Simulation summary

| crystal | symmetry | case | theory | off-centre shift of sulfur relative to its lattice site [Å] |
|---|---|---|---|---|
| Cu | No. 225 | interstitial-substitutional C-S pair (S on the Cu site), 108-atom host supercell, defects separated by 1.75 Å, no host atom adjacent to both, 4 copper atoms next to the carbon | r2SCAN meta-GGA | 0.66 |
| Al | No. 225 | O-S pair, with O interstitial and S substituting off-center for Al,, 108-site supercell, pair separation 2.94 Å, 1 common host neighbor, O coordinated by 4 Al and S by 3 Al | r2SCAN meta-GGA | 0.71 |